DFT results

| formula | symmetry | system | theory | remark | result |
|---|---|---|---|---|---|
| BiAs3O6 | #7 | Ge_{As} defect | derived from HSE06, and from the study of a defect (r²SCAN+rVV10, against HSE06's band edges) | - | distance of the dopant's acceptor level from the nearer band edge 1.96 eV |
| GaAlS3 | Pnma | - | r²SCAN+rVV10 | - | volume 20.5 Å³/atom |
| Bi2SiO4 | #68 | - | r²SCAN+rVV10 | - | density 7.67 g/cm³; energy above competing phases 206 meV/atom; cohesive energy 4.85 eV/atom |
| Sr3P2O | #127 | - | r²SCAN | - | volume 22.7 Å³/atom |
| Sc2Ti3B2C4 | #194 | - | r²SCAN | - | bulk modulus 211 GPa |
| Sc4SbS3 | #194 | - | r²SCAN | - | bulk modulus 95 GPa |
| LuNi | #63 | - | r²SCAN | - | bulk modulus 93 GPa |
| Y4Pt2N | #123 | - | r²SCAN | - | formation energy -1.20 eV/atom |
| SrAu2SnSe4 | I222 | - | HSE | - | calculated least direct gap 1.33 eV |
| Rb2Ag2PdTe3 | #11 | (001) surface | RPBE | on (001), next to Ag, Rb and Te | barrier to splitting gaseous O2 in RPBE 0.40 eV; barrier to splitting adsorbed O2 in RPBE 0.84 eV; transition-state energy for splitting O2 in RPBE 0.40 eV |
| Mn4FeGe3 | #162 | (0001) surface | RPBE | - | adsorption energy of O by RPBE -0.24 eV |
| Zr2Ta3Hg2C4 | P-3m1 | - | r²SCAN | - | density 12.35 g/cm³; cohesive energy 6.71 eV/atom; states at Fermi level 0.255 per eV per atom |
| Ni12Zn3Si | #229 | - | r²SCAN | - | shear modulus 85 GPa; Young's modulus 224 GPa |
| SrLaSbO | #129 | - | r²SCAN+rVV10 | - | density 5.73 g/cm³; cohesive energy 5.31 eV/atom |
| Sc2TiO5 | #1 | - | r²SCAN | without LO-TO splitting | highest zone-center phonon 786 cm-1 |
| Sr3LaAl8 | Pmma | species: N2 | r²SCAN | - | energy given off on taking up N2 5.84 eV per molecule; mass that the first step takes up as N2 3.9 % |